{"formula": "Fe2CoNi5", "sg": "Pmmm, #47", "xc": "DFT (r2SCAN)", "average DOS within approximately ±0.2 eV of the Fermi level [states/eV per atom]": 0.410, "near-EF spin polarization [%]": -29.09, "maximum site-projected spin moment [μ_B]": 3.146}
{"formula": "ordered In0.5Ga0.25Al0.25Sb", "sg": "P-4m2, #115", "xc": "PBE+D3", "lowest optical phonon frequency at Γ (imaginary shown as negative) [cm⁻¹]": -118.4}